cubic Cu₂Ti₃O in P4₁32, #213
functional: r2SCAN meta-GGA
remark: metallic, and in good metals electrons carry most of the heat
B/G: 1.81
compressional wave velocity: 6.71 km/s
S-wave velocity VS: 3.78 km/s
average acoustic velocity: 4.21 km/s
θD: 539 K
κL,min: 1.5 W/m·K

YPtGa4 in Cmcm
functional: r2SCAN meta-GGA
remark: metallic, and in good metals electrons carry most of the heat
B/G: 2.26
compressional wave velocity: 4.33 km/s
S-wave velocity VS: 2.29 km/s
average acoustic velocity: 2.56 km/s
θD: 290 K
κL,min: 0.72 W/m·K

Dy2Rh3Ge5 in Ibam
functional: r2SCAN meta-GGA
remark: metallic, and in good metals electrons carry most of the heat
B/G: 3.30
compressional wave velocity: 4.55 km/s
S-wave velocity VS: 2.12 km/s
average acoustic velocity: 2.38 km/s
θD: 273 K
κL,min: 0.72 W/m·K

trigonal TaSeS in P-3m1, #164
functional: r2SCAN+rVV10
remark: metallic, and in good metals electrons carry most of the heat
B/G: 1.66
compressional wave velocity: 3.39 km/s
S-wave velocity VS: 1.96 km/s
average acoustic velocity: 2.18 km/s
θD: 235 K
κL,min: 0.54 W/m·K

cubic AlZrAg₂ in Fm-3m, #225
functional: r2SCAN meta-GGA
remark: metallic, and in good metals electrons carry most of the heat
B/G: 4.59
compressional wave velocity: 4.56 km/s
S-wave velocity VS: 1.87 km/s
average acoustic velocity: 2.12 km/s
θD: 241 K
κL,min: 0.67 W/m·K

Sr2MgSnO5 in Cmc21
functional: r2SCAN meta-GGA
B/G: 1.42
compressional wave velocity: 5.03 km/s
S-wave velocity VS: 3.03 km/s
average acoustic velocity: 3.36 km/s
θD: 417 K
κL,min: 1.1 W/m·K

tetragonal ZnRh₄Ca₂Ge₃ in P-4m2, #115
functional: r2SCAN meta-GGA
remark: metallic, and in good metals electrons carry most of the heat
B/G: 3.22
compressional wave velocity: 4.96 km/s
S-wave velocity VS: 2.32 km/s
average acoustic velocity: 2.62 km/s
θD: 299 K
κL,min: 0.79 W/m·K

monoclinic C₁₀H₈N₂O₈ in P2₁/c, #14
functional: r2SCAN+rVV10
B/G: 2.60
compressional wave velocity: 4.48 km/s
S-wave velocity VS: 2.26 km/s
average acoustic velocity: 2.53 km/s
θD: 360 K
κL,min: 1.1 W/m·K

monoclinic V₆O₁₃ in C2/m, #12
functional: r2SCAN+U
remark: metallic, and in good metals electrons carry most of the heat
B/G: 2.41
compressional wave velocity: 8.38 km/s
S-wave velocity VS: 4.33 km/s
average acoustic velocity: 4.85 km/s
θD: 641 K
κL,min: 1.9 W/m·K

orthorhombic Ni₁₂SiB₅ in Immm, #71
functional: r2SCAN meta-GGA
remark: metallic, and in good metals electrons carry most of the heat
B/G: 2.59
compressional wave velocity: 6.86 km/s
S-wave velocity VS: 3.46 km/s
average acoustic velocity: 3.88 km/s
θD: 555 K
κL,min: 1.8 W/m·K

orthorhombic NiMg₃O₄ in Cmmm, #65
functional: r2SCAN+U
B/G: 1.38
compressional wave velocity: 8.92 km/s
S-wave velocity VS: 5.42 km/s
average acoustic velocity: 5.99 km/s
θD: 849 K
κL,min: 2.5 W/m·K

hexagonal ZrScP in P-62m, #189
functional: r2SCAN meta-GGA
remark: metallic, and in good metals electrons carry most of the heat
B/G: 1.46
compressional wave velocity: 6.93 km/s
S-wave velocity VS: 4.14 km/s
average acoustic velocity: 4.59 km/s
θD: 519 K
κL,min: 1.2 W/m·K

orthorhombic MnNdB₄ in Pbam, #55
functional: r2SCAN meta-GGA
remark: metallic, and in good metals electrons carry most of the heat
B/G: 1.01
compressional wave velocity: 7.85 km/s
S-wave velocity VS: 5.12 km/s
average acoustic velocity: 5.61 km/s
θD: 764 K
κL,min: 2.1 W/m·K

cubic NbAg₃S₄ in P-43m, #215
functional: r2SCAN+rVV10
B/G: 2.35
compressional wave velocity: 3.16 km/s
S-wave velocity VS: 1.64 km/s
average acoustic velocity: 1.84 km/s
θD: 183 K
κL,min: 0.40 W/m·K

orthorhombic Cr₂BaO₄ in Pmmn, #59
functional: r2SCAN+U
B/G: 2.53
compressional wave velocity: 6.05 km/s
S-wave velocity VS: 3.08 km/s
average acoustic velocity: 3.45 km/s
θD: 432 K
κL,min: 1.2 W/m·K

tetragonal Al₄Zn₃CuLa₂ in P-4m2, #115
functional: r2SCAN meta-GGA
remark: metallic, and in good metals electrons carry most of the heat
B/G: 1.70
compressional wave velocity: 5.14 km/s
S-wave velocity VS: 2.95 km/s
average acoustic velocity: 3.28 km/s
θD: 362 K
κL,min: 0.84 W/m·K